DFT results

| compound | space group | method | γ (r2SCAN) [mJ/(mol K²)] |
|---|---|---|---|
| ZnPdNa<sub>2</sub>H<sub>6</sub> | Fm-3m | r2SCAN with the coupling to phonons | 3.73 |
| Ir<sub>2</sub>LiSi | Fm-3m | r2SCAN with the coupling to phonons | 2.11 |
| InLi<sub>3</sub> | Fm-3m | r2SCAN with the coupling to phonons | 5.52 |
| ZnCu<sub>2</sub>Ti | Fm-3m | r2SCAN with the coupling to phonons | 4.53 |
| Hf<sub>2</sub>CN | R-3m | r2SCAN with the coupling to phonons | 3.01 |
| BaRa | Pm-3m | r2SCAN with the coupling to phonons | 6.13 |
| In<sub>2</sub>RhZr<sub>3</sub>Hf<sub>3</sub> | P-62m | r2SCAN with the coupling to phonons | 44.65 |
| GaCa | Cmcm | r2SCAN with the coupling to phonons | 3.32 |
| LaCuAl4Si2 | P4/mmm | r2SCAN with the coupling to phonons | 9.58 |
| AgTh<sub>2</sub> | I4/mcm | r2SCAN with the coupling to phonons | 17.08 |
| PbLa<sub>3</sub>O | Pm-3m | r2SCAN with the coupling to phonons | 18.40 |
| SnAlY | Cmcm | r2SCAN with the coupling to phonons | 3.03 |
| SnNb<sub>12</sub>Ge<sub>3</sub> | Fm-3 | r2SCAN with the coupling to phonons | 126.56 |
| LuRh3B2 | P6/mmm | r2SCAN with the coupling to phonons | 9.70 |
| HgPd<sub>3</sub> | I4/mmm | r2SCAN with the coupling to phonons | 6.42 |
| YAlSi2 | P-3m1 | r2SCAN with the coupling to phonons | 3.33 |